chalcopyrite copper gallium disulfide (I-42d), biaxial ε∥ = +2.4%, (100) plane / PBEsol / ΔE vs. the undeformed cell: 6.375 meV per atom / average in-plane stress (tensile positive): 2.309 GPa
wurtzite cadmium telluride / Stillinger-Weber (force field) / Hill-averaged shear modulus GH: 19.95 GPa / isotropic Young's modulus in the Voigt–Reuss–Hill (VRH) scheme: 51.76 GPa / c11: 70.59 GPa / c12: 30.35 GPa / c13: 26.96 GPa / c33: 74.00 GPa; vs experiment: CdTe (F-43m): shear modulus 14.2 GPa; CdTe (zincblende, F-43m): Young's modulus 37 GPa